First-principles data

trigonal ordered Ga₀.₅Al₀.₅As (P3m1) by GFN1-xTB (tight binding) → volume 22.8 A^3/atom
orthorhombic AlRhMo₃Nb₃ (Pmm2) by PET-OMat-S (machine-learned potential) → lowest ω_opt(Γ) (< 0 if imaginary) 120.9 cm-1